Simulation summary

Q: What does HSE12 give for the (10-11) Fe<sub>3</sub>Ga<sub>2</sub> surface (R-3m, No. 166) (13.5 Å film) (remark: doubtful)?
A: The work function is 4.2 eV.

Task: estimate the r2SCAN+rVV10 result for the (101) Pd<sub>5</sub>AgZn<sub>4</sub> surface (P4/mmm, No. 123) (11.4 Å film) (remark: doubtful).
Answer: work function 4.2 eV

Q: What does HISS give for the (11-20) RuNi<sub>3</sub>Cu<sub>2</sub> surface (P3m1, No. 156) (7.6 Å film) (remark: doubtful)?
A: The work function is 4.2 eV.

Q: What does r2SCAN give for the (010) BaCaNi surface (P2<sub>1</sub>/m, No. 11) (10.4 Å film)?
A: The work function is 2.5 eV.

Task: estimate the r2SCAN+SOC result for the (110) Rh<sub>8</sub>Cu surface (I4/mmm, No. 139) (16.9 Å film).
Answer: work function 5.1 eV

Task: estimate the PBEsol result for the (110) surface of HfZrAg (I4mm) (11.3 Å film).
Answer: work function 3.8 eV

Task: estimate the HSE06 result for the (110) surface of Ge2SbTe4 (C2/m) (3.9 Å film).
Answer: work function 4.8 eV

Task: estimate the HSE06 result for the (110) surface of Heusler TiPd2Al (Fm-3m) (15.3 Å film).
Answer: work function 4.3 eV

Q: What does HSE12 give for the (111) L12 ZrPt<sub>3</sub> surface (4.6 Å film)?
A: The work function is 5.1 eV.

Q: What does HSE06 give for the (100) Co<sub>2</sub>PtSi<sub>2</sub> surface (P4/mbm, No. 127) (13.2 Å film) (remark: doubtful: a missing or small moment may come from starting with too little spin, or none)?
A: The work function is 4.7 eV.

Task: estimate the LDA result for a 2D form of CuZnBi.
Answer: work function 4.3 eV

Q: What does r2SCAN give for the (10-10) Pd<sub>4</sub>Cu<sub>3</sub>Ga<sub>2</sub> surface (P-3m1, No. 164) (10.9 Å film)?
A: The work function is 4.6 eV.

Task: estimate the HSE06 result for the (110) TiNi<sub>4</sub> surface (I4/m, No. 87) (7.9 Å film).
Answer: work function 4.2 eV

Q: What does r2SCAN+SOC give for the (101) Hf<sub>4</sub>SiP surface (P4/mcc, No. 124) (6.0 Å film)?
A: The work function is 3.4 eV.

Task: estimate the r2SCAN+D3(BJ) result for a (010)-oriented surface of RbO<sub>2</sub> (rubidium superoxide) (C2/c, No. 15) (6.8 Å film).
Answer: work function 3.6 eV

Q: What does r2SCAN give for the (001) Hf<sub>2</sub>Ni<sub>3</sub>Cu<sub>4</sub> surface (C2/m, No. 12) (6.0 Å film)?
A: The work function is 4.8 eV.